First-principles data

compound  case  functional  kinetic energy of SiF along the surface normal at t = 10.3 fs [eV]  kinetic energy of SiF along the surface normal at t = 19.3 fs [eV]  kinetic energy of SiF along the surface normal at t = 32.8 fs [eV]  kinetic energy of SiF along the surface normal at t = 47.8 fs [eV]  kinetic energy of SiF along the surface normal at t = 64.3 fs [eV]  kinetic energy of SiF along the surface normal at t = 83.8 fs [eV]
Si0.5Ge0.5(100) (2×1), H-capped on every dimer atom, with 1.6 nm⁻² of the H exchanged for F  recoil ejection of SiF from the surface, outward-normal kick to the whole SiF group, 1 Si-Si and 2 Si-Ge bonds to the surface, Si 1.55 Å below the highest atom, 1.22 nm² cell, 0 K, one trajectory, 7.872 eV recoil  r2SCAN molecular dynamics  6.72  4.93  3.08  2.35  1.83  1.29